Q: What does r2SCAN ΔSCF on r2SCAN+rVV10 geometries give for a C atom (in C11H19O2; bonded to H and 2 C) of reacted 2,2,6,6-tetramethyl-3,5-heptanedione (enol) (split into C11H19O2 (on Mo) and H (on O)) on Mo(110) with one threefold-site O atom per two top-layer Mo atoms (2×1 periodicity) (coverage 0.55 per nm²) (remark: not checked against measurements; other products may be lower)?
A: The core-level C 1s binding-energy shift (relative to C bonded to H and 2 C in gaseous Hthd, after adding the adsorbate-free surface's work function) is -0.59 eV, the initial-state part of the C 1s shift (relative to C bonded to H and 2 C in gaseous Hthd, after adding the adsorbate-free surface's work function) is 1.64 eV and the final-state (screening) part of the C 1s shift (relative to C bonded to H and 2 C in gaseous Hthd, after adding the adsorbate-free surface's work function) is -2.23 eV.

Q: What does r2SCAN-D4//ωB97X-D3(BJ) give for CpNiNO + CH3OH → Ni(CH3O)(NO) + CpH (gas phase) (remark: the same calculation in ωB97M-V missed its lab check on activation energies; the saddle lies below the separated products; spin-contaminated)?
A: The activation enthalpy at 298 K relative to the separated reactants on the singlet surface is 98.5 kJ/mol.

Task: estimate the LDA result for perovskite-type SrZrO3 in which yttrium replaces 1 of the zirconium atoms and fluorine replaces 1 of the oxygen atoms in 8 formula units (lowest arrangement found, stress-free, space group P1, pseudocubic axes a ≤ b ≤ c) (remark: the same calculation in r2SCAN+rVV10 missed its lab check; the cell is polar, so this may be a frozen ferroelectric's response).
Answer: wavenumber of the soft transverse optical phonon polarised along a 113 cm-1, polar soft-mode frequency ωSM along b 155 cm-1, soft-mode frequency ωs in the c direction 213 cm-1, soft-mode share of the a-axis lattice permittivity 0.13, Δε_soft/ε_ion along b 0.11 and relative contribution of the soft mode to the lattice dielectric constant along c 0.18

Q: What does HSE06-D3(BJ)//r2SCAN+rVV10 give for the reaction O-H* + AlMe3 → O-AlMe2* + CH4 (first ligand exchange) on hydroxylated β-Ga2O3(010), with 5.8 terminal OH and 5.8 bridging OH per nm² (1.37 nm² cell) (remark: r2SCAN+rVV10 missed its lab check on barriers)?
A: The Ea (relative to the adsorbed state) is 0.55 eV, the energy of the transition state above the separated reactants is -0.98 eV and the backward barrier from the adsorbed products is 2.24 eV.

Task: estimate the RPBE//rev-vdW-DF2 result for the Ir(acac)(CO)2* → Ir(acac)(CO)* + CO* step on Ir(211) with 6.6 CH3 per 100 Å² preadsorbed (1.82 nm² cell, acac: acetylacetonate) (remark: the reactant is unbound in this method, so this means little).
Answer: energy barrier for the surface reaction from the adsorbed initial state 0.10 eV

Q: What does HSE06 on r2SCAN geometries give for a Ga atom (bonded to 4 O at 1.84 to 1.85 Å) in amorphous 1:4:1 indium-gallium-zinc oxide (defect-free, quenched sample 4) (remark: such values missed their lab check; a learned potential made the glass)?
A: The ⁷¹Ga quadrupolar coupling constant C_Q is 11.6 MHz.

Task: estimate the r2SCAN result for Sb on Nb's site in Nb2N [P-31m] (remark: not checked against measurements).
Answer: Sb impurity formation energy, referenced to bulk Sb and bulk Nb 3.90 eV

Task: estimate the r2SCAN+rVV10 result for Mo_6 cluster on the clean GaN(10-10) surface (lowest form found, unreacted with the surface) (remark: this method missed its lab check; the intact adatom is only metastable; a larger cell may hold a lower, longer shape; the flat form isn't level).
Answer: Eb = [n E_adatom/slab − E_cluster/slab − (n − 1) E_slab]/n 1.48 eV and reaction energy for cluster(N) → cluster(N−1) + isolated adatom, all adsorbed 2.08 eV

Q: What does HSE06 give for the strontium-strontium pair (Sr_Hf–Sr_Hf) in HfO2 [Pca21, No. 29] (charge 0, spin 1, about C1 symmetry, nucleus: Hf with 7 O at 2.02 to 2.27 Å, 4.01 Å from the atom with the most spin) (remark: the electron may be partly the host's own; the isotropic part lacks core polarization)?
A: The smallest-magnitude principal value of the ¹⁷⁷Hf hyperfine tensor is 9.45 MHz, the ¹⁷⁷Hf HFC principal value Aii (second largest in magnitude) is 9.60 MHz and the ¹⁷⁷Hf principal hyperfine coupling constant (largest in magnitude) is 18.3 MHz.

Task: estimate the HSE06 result for the silicon-carbon pair (Si_Zr–C_O) in monoclinic ZrO2 (in its lowest form at each charge) (remark: not checked against measurements).
Answer: ΔE_form at ε_vol = -1.5% (hydrostatic), q = -2, EF at VBM 178 meV, ΔE_form at ε_vol = +1.5% (hydrostatic), q = -2, EF at VBM -118 meV, strain-induced shift in formation energy under -2% in-plane biaxial strain on (001), q = -2, EF = E_VBM 81 meV, strain-induced shift in formation energy under +2% in-plane biaxial strain on (001), q = -2, EF = E_VBM -123 meV, ΔEf (q = -2, EF = E_VBM) at -1% strain under uniaxial stress along [100] 105 meV and ΔEf (q = -2, EF = E_VBM) at +1% strain under uniaxial stress along [100] -89 meV

Q: What does rev-vdW-DF2 give for H2O2* dissociation to 2 OH* on Co(0001) (remark: this method missed its lab check; only an estimate, as no saddle converged)?
A: The energy barrier for the surface reaction from the adsorbed initial state is 0.09 eV and the TS energy vs. gas-phase reactant is -0.48 eV.

Task: estimate the PBE0-D3(BJ)//ωB97X-D3(BJ) result for the gas-phase dissociative electron attachment e⁻ + VH(vinyl)3 → V(vinyl)3⁻ (rearranged) + H (remark: not checked against measurements).
Answer: Eth (thermochemical, 0 K) 0.67 eV